Simulation summary

Calculations on a Ga atom (neighbours O at 1.81, 1.83, 1.86 and 1.88 Å; nearest metal Ga at 3.00 Å; 4.43 Å from the defect) at an O vacancy (charge +1; the missing O was bonded to 3 Ga; nearest metals Ga at 1.9 Å, Ga at 2.3 Å, Zn at 2.8 Å, Ga at 3.0 Å and Zn at 3.4 Å) in amorphous oxide of Ga and Zn in the atomic ratio 1:1 with LAK on r2SCAN geometries (remark: a learned potential made the glass; this form is never the stable one in HSE06) yield a s contribution to the local spin moment in the PAW sphere of 0.005 electrons, a p-projected spin density integrated over the atomic PAW sphere of 0.004 electrons and a nd↑ − nd↓ in the atom's PAW sphere of 0.001 electrons.
With scalar-relativistic PBE0, we obtain for the H + C system (two neutral atoms in free space) (vs. Ecm, classical scattering on the repulsive part of V(r), lowest state found) (remark: not checked against measurements) a σMT(E = 100 eV) of 0.374 Å², a σMT(E = 300 eV) of 0.128 Å² and a σMT(E = 1000 eV) of 0.0279 Å².